Computed values

r²SCAN predicts that heavily In-doped 4H-SiC (P6_3mc) with 6.25% substitution on the C sublattice (3.0×10²¹ cm⁻³) (periodic array of neutral dopants, site beside 4 Si (hexagonal), at the undoped r2SCAN lattice, site symmetry 3m, no spin-orbit coupling) (remark: not checked against measurements; another form is close in energy, and other methods may prefer it) has a calculated mean energy of the second-lowest impurity band in the gap (above the valence band edge) of 1.70 eV, a calculated bottom of the second-lowest impurity band in the gap (above the valence band edge) of 1.28 eV, a calculated top of the second-lowest impurity band in the gap (above the valence band edge) of 2.01 eV, a filling of the second-lowest impurity band in the gap of 100 %, a share on In of the second-lowest impurity band in the gap of 32 % and a share on In's neighbors of the second-lowest impurity band in the gap of 25 %. r2SCAN+rVV10//rev-vdW-DF2 gives the reaction Ru(EtCp)2* + H* → Ru(EtCp)* + EtCpH* on Ru(0001) precovered with 5.0 H per nm² (1.59 nm² cell, EtCpH: 1-ethylcyclopentadiene) (remark: the same calculation in rev-vdW-DF2 missed its lab check on clean surfaces' barriers; the search may have missed a lower arrangement of the layer; only an estimate, as no saddle converged) an activation energy relative to the separately adsorbed reactants of 2.03 eV. HSE06 on r2SCAN+rVV10 geometries predicts that rutile TiO2 with 1 Al for Ti and 1 F for O in 8 formula units (lowest arrangement found, (110) film clamped to the lattice of IrO2, space group Cm) (remark: not checked against measurements) has a calculated energy gap of 3.77 eV. r²SCAN gives layered hexagonal (held flat) Al0.75Sc0.25N with Ga on 8.33% of the cation sites (clamped to the wurtzite phase's (0001) plane at -2% biaxial strain, one quasi-random Al32Sc12Ga4N48 cell) (remark: not checked against measurements) a relative energy with respect to the wurtzite film of 468.7 meV per formula unit. r²SCAN predicts that an O atom (bonded to 1 In, 1 Ga and 2 Zn at 1.93 to 2.15 Å) in In-Ga-Zn oxide (amorphous, 2:2:1 metal atomic ratio) (defect-free, quenched sample 5) (remark: such values missed their lab check; a learned potential made the glass) has a ¹⁷O quadrupole coupling constant (C_Q) of -1.62 MHz and a quadrupolar asymmetry of 0.64. rev-vdW-DF2 gives Ga-substituted RuAl(110) (one Al replaced in the terminating Al/Ru plane) a vertical position of Ga above the clean surface's outermost atoms of 0.11 angstrom, a Δr(Ga) relative to the lattice site of 0.11 angstrom, a distance between Ga and the closest Ru atom of 2.59 angstrom, a distance between Ga and the closest Al atom of 3.02 angstrom, a net charge on gallium (Bader partitioning) of 0.26 e and a maximum atomic displacement d_max in the host of 0.02 angstrom. LAK ΔSCF on r2SCAN geometries predicts that an O atom (neighbours Ga at 1.86 Å (which has 4 O), Ga at 1.92 Å (5 O), Zn at 2.20 Å (5 O), In at 2.22 Å (6 O)) in a-InGaZnO4 (defect-free, quenched sample 3) (remark: not checked against measurements; a learned potential made the glass) has a ΔEB(O 1s) with respect to the pristine-film O average of 0.38 eV. r2SCAN-D4//ωB97X-D3(BJ) gives the gas-phase ion-pair dissociation e⁻ + WF2Cl2 → WF2Cl⁺ + Cl⁻ + e⁻ (remark: not checked against measurements; a ground state's spin is unsure) a reaction threshold energy from thermochemistry at 0 K of 8.54 eV. optB88-vdW//rev-vdW-DF2 gives the surface reaction COOH_ads → CO2_ads + H_ads on single-crystal W(110) (remark: the same calculation in rev-vdW-DF2 missed its lab check) a forward activation barrier from the adsorbed reactant of 0.76 eV. detailed balance with unit sticking on rev-vdW-DF2 predicts that MoHCp(CO)3 adsorbed on Mo(110) (remark: this method missed its lab check on binding energies; some starts fell apart, so it may be short-lived) has a desorption rate constant at 200 °C, log10(k/s⁻¹) of -38.0, a desorption rate constant at 300 °C, log10(k/s⁻¹) of -27.7 and a desorption rate constant at 400 °C, log10(k/s⁻¹) of -20.6. r2SCAN+rVV10 predicts that a freestanding AlN thin film with (0001) orientation and 6 cation layers derived from the wurtzite structure (P63mc) (2×2 cell, with 1 × (N³⁻ added on the positive face and N³⁻ taken off on the negative face) per 33 Å² cell) (remark: not checked against measurements; unsure, as the film's gap is nearly or fully closed in r2SCAN+rVV10; rough) has a triplet energy relative to the singlet of 0.8 eV. binary-encounter-Bethe (BEB) theory on Hartree-Fock orbitals with an ωB97M-V threshold gives gaseous Si(OMe)(OEt) (name: ethoxo(methoxo)silicon) (remark: not checked against measurements) an electron-impact TICS at 10 eV of 0.169 Å², an electron-impact TICS at 12 eV of 0.578 Å², an electron-impact TICS at 15 eV of 1.68 Å², an electron-impact TICS at 20 eV of 4.38 Å², an electron-impact TICS at 30 eV of 8.81 Å² and an electron-impact TICS at 50 eV of 12.7 Å².